First-principles data

A complex of a nitrogen-for-oxygen substitution and a nitrogen-for-oxygen substitution (N_{O}–N_{O}) in zircon (ZrSiO4) (charge +1, spin 1/2, about C1 symmetry, nucleus: O with 1 Si at 1.61 Å and 2 Zr at 2.15 to 2.31 Å, 2.83 Å from the atom with the most spin) was studied in HSE (remark: a lower, rearranged state exists), where its net p spin on the atom (in its PAW sphere) equals 0.012 electrons.
A complex of interstitial hydrogen and an aluminum-for-hafnium substitution (H_{i}–Al_{Hf}) in HfO2 (Pca21, #29) (charge +1, spin 1/2, about C1 symmetry, nucleus: O with 2 Hf at 2.04 to 2.13 Å and 1 O at 2.29 Å, with the most spin) was studied in HSE (remark: a lower, rearranged state exists; the electron may be partly the host's own), where its net p spin on the atom (in its PAW sphere) equals 0.530 electrons.
Within HSE, a complex of a tungsten-for-hafnium substitution and a silicon-for-hafnium substitution (W_{Hf}–Si_{Hf}) in ordered Hf0.5Zr0.5O2 (Pc, #7) (polar orthorhombic phase, Hf and Zr in alternate (001) planes, charge -1, spin 3/2, about C1 symmetry, nucleus: O with 1 Si at 1.67 Å and 2 Zr at 2.16 to 2.32 Å, 3.15 Å from the atom with the most spin) is found to have a net p spin on the atom (in its PAW sphere) of 0.010 electrons.
A complex of a germanium-for-zirconium substitution and a chlorine-for-oxygen substitution (Ge_{Zr}–Cl_{O}) in monoclinic ZrO2 (charge 0, spin 1/2, on the O site with 3 Zr at a mean 2.09 Å, about C1 symmetry, nucleus: O with 1 Ge at 1.86 Å and 3 Zr at 2.15 to 2.29 Å, 1.86 Å from the atom with the most spin) was studied in HSE (remark: this charge is never the stable one), where its net p spin on the atom (in its PAW sphere) equals 0.041 electrons.
Within HSE, Sr on La's site next to Y on La's site in hexagonal La2O3 (P-3m1) (charge 0, spin 1/2, about C1 symmetry, nucleus: O with 1 Y at 2.24 Å, 1 Sr at 2.45 Å, 2 La at 2.45 to 2.68 Å and 1 O at 2.49 Å, 2.49 Å from the atom with the most spin) (remark: a lower, rearranged state exists) is found to have a net p spin on the atom (in its PAW sphere) of 0.328 electrons.
A complex of an oxygen interstitial and a lanthanum-for-aluminum substitution (O_{i}–La_{Al}) in corundum (Al2O3) (charge -1, spin 1/2, about C1 symmetry, nucleus: O with 3 Al at 1.80 to 1.99 Å and 1 O at 1.87 Å, part of the defect, 1.87 Å from the atom with the most spin) was studied in HSE (remark: this charge is never the stable one), where its net p spin on the atom (in its PAW sphere) equals 0.387 electrons.
Within HSE, As on N's site next to Be on Ga's site in wurtzite GaN (P63mc) (charge 0, spin 1/2, about Cs symmetry, nucleus: N with 1 Be at 1.73 Å and 3 Ga at 1.95 to 1.97 Å, 2.99 Å from the atom with the most spin, mean of 2 alike) is found to have a net p spin on the atom (in its PAW sphere) of 0.050 electrons.
Within HSE, Ge on Y's site next to a vacancy of O in cubic Y2O3 (Ia-3) (charge -2, spin 1/2, on the Y site with 6 O at a mean 2.28 Å, about C1 symmetry, nucleus: O with 3 Y at 2.15 to 2.23 Å, 3.29 Å from the atom with the most spin) is found to have a net p spin on the atom (in its PAW sphere) of 0.019 electrons.